DFT results

crystal; system; theory; remark; length of the shortest iridium–iridium bond [Å]; longest Ir-Ir bond distance [Å]; surface–adsorbate Ir–Cl bond length [Å]
clean (111) surface of iridium; "surface Ir atom (bonded to 9 Ir, and to Cl of the adsorbate; 0.1 Å above the adsorbate-free surface's top heavy atom; one of 2 alike) beside intact adsorbed GaCl3, coverage 0.98 per nm²"; r2SCAN+rVV10; at best metastable, as a reacted form is lower; 2.69; 2.79; 2.43